| compound | method | remark | Si-H distance in the transition state (breaking bond) [Å] | magnitude of the transition state's imaginary frequency (rigid slab) [cm-1] | net Bader charge on the adsorbate in the transition state [e] | zero-point correction to the forward barrier [eV] |
|---|---|---|---|---|---|---|
| loss of one H atom from adsorbed SiH₂F₂ to the surface, forming SiHF₂* and H*, on Si-terminated MoSi₂(112) in the tetragonal phase | rev-vdW-DF2 | the barrier may be too low, as DFT didn't follow the whole path | 1.70 | 67 | -0.36 | -0.04 |
| the reaction SiH3N(C(CH3)(NCH3))(CH3)* → SiH2N(C(CH3)(NCH3))(CH3)* + H* on Si-terminated CoSi2(111) | rev-vdW-DF2 | the saddle is mainly another motion than the bond's breaking | 1.53 | 115 | -0.34 | -0.02 |
| cleavage of adsorbed SiH₃ into adsorbed SiH₂ and one H adatom on the Si-terminated (021) face of TiSi₂ in the C49 structure (lattice constants ordered a < c < b) | rev-vdW-DF2 | - | 2.31 | 284 | -0.61 | -0.08 |
| SiHF_ads → SiF_ads + H_ads on silicon-terminated NiSi₂(111) | rev-vdW-DF2 | - | 1.94 | 692 | -0.22 | -0.10 |